CaCd3O4 (Cmmm) | r2SCAN | formation enthalpy -1.76 eV atom⁻¹
Zr2CdZn2 (I4/mmm) | r2SCAN | formation enthalpy -0.20 eV atom⁻¹
Mn4O(PO4)2 (P21/c) | r²SCAN+U | formation enthalpy -2.37 eV atom⁻¹
Ca5Al9 (R-3m) | r²SCAN+rVV10 | formation enthalpy -0.34 eV atom⁻¹